Calculated properties

ZnMgGe₂O₄ (Pm), Pm configuration, 42% heteroatomic pairs by MACE-MPA-0 (machine-learned potential) -> V/N 15 Å³/atom
Zn₂MgO₃ (Cm), (001)-plane biaxial strain: +0.8% by LDA -> V/N 12 Å³/atom
Ge₂CO₆ (C222), lattice fixed to that of Si₂CO₆ by HSE06@PBE -> theoretical energy band gap 5.7 eV
Nb4Zn3Al6Si3 (Pmm2) by MACE-MPA-0 (machine-learned potential) -> V/N 15 Å³/atom